First-principles data

1. a-GeSe<sub>2</sub>, one He atom, solute at rest in its lowest-energy site in one amorphous cell, centred 3.54 Å from the nearest atom of the solute-free host, minimum solute–host separation r(He–Se) = 3.54 Å: r²SCAN+rVV10 (remark: a learned potential made the glass) harmonic wavenumber of the guest with the glass held still (highest mode) 80 cm-1, harmonic wavenumber of the guest with the glass held still (2nd highest mode) 70 cm-1, harmonic wavenumber of the guest with the glass held still (3rd highest mode) 70 cm-1